Simulation summary

PET-OMat-S+D3(BJ) (machine-learned potential) run on ordered Cd0.6Zn0.4Te (space group Imm2) finished: lowest q = 0 optical phonon frequency ν_opt (minus sign if imaginary) = 26.19 cm⁻¹, directionally averaged lattice thermal conductivity κ_L at 300 K = 3.278 W/m-K, κ_l,avg (300 K, no isotope scattering) = 3.322 W/m-K
MACE-MPA-0 (machine-learned potential) run on In3GaP2Sb2 (space group Cm), at 1 GPa finished: lowest q = 0 optical phonon frequency ν_opt (minus sign if imaginary) = 40.57 cm⁻¹